Computed values

a free-standing (100) film of 6 cation layers cut from non-polar orthorhombic (Pbcn) HfO2, indexed on a 4.9 × 5.7 × 5.2 Å cell, bare
functional: one-shot HSE06 on r²SCAN+rVV10 orbitals and geometries
remark: not checked against measurements
surface energy γ (mean of both faces): 1.95 J m⁻²
relative energy with the bulk monoclinic (P21/c) phase set to zero: 667.6 meV per cation
bulk energy of the parent phase with respect to monoclinic P21/c bulk: 65.4 meV per cation

a free-standing (110) film of 8 cation layers cut from monoclinic (P21/c) Hf0.5Zr0.5O2, Hf and Zr in alternate planes, with 5 H2O taken up on each face per 38 Å² cell
functional: one-shot HSE06 on r²SCAN+rVV10 orbitals and geometries
remark: the same calculation in r2SCAN+rVV10 missed its lab check
surface energy γ (mean of both faces, relative to the crystal and free H2O at 0 K): -0.64 J m⁻²
average adsorption energy E_ads per H2O molecule, referenced to the clean slab (negative if favourable): -0.994 eV

vacuum-separated ZrO2 (011) slab containing 8 cation planes and constructed from the non-centrosymmetric orthorhombic structure (space group Pca2_1), P along c, 1 F⁻ added to the P+ surface and 1 H⁺ to the P− surface per 38 Å²
functional: PBEsol on r²SCAN+rVV10 geometries
remark: not checked against measurements
surface energy γ (mean of both faces, relative to the crystal and free HF at 0 K): 0.93 J m⁻²
ΔE vs. bulk m-phase (P21/c) and free HF at 0 K: 325.9 meV per cation
bulk energy of the parent phase with respect to monoclinic P21/c bulk: 52.3 meV per cation